DFT results

Compound & Symmetry & System & Theory & Remark & e²qQ/h of ²⁷Al [MHz] & net spin within the atom's Voronoi cell [electrons] \\
\hline
wurtzite AlN & P63mc & S on N's site next to Ti on Al's site, charge 0, spin 1, about C3v symmetry, nucleus: Al with 4 N at 1.84 to 1.91 Å, 3.19 Å from the atom with the most spin, mean of 6 alike & PBEsol on HSE06 geometries & - & -3.73 & 0.015 \\
alpha-Al2O3 & R-3c & C on Al's site next to Ca on Al's site, charge +1, spin 1/2, about C1 symmetry, nucleus: Al with 6 O at 1.80 to 2.00 Å, 1.8 Å from the atom with the most spin & PBEsol on HSE06 geometries & a lower, rearranged state exists & -6.61 & -0.002 \\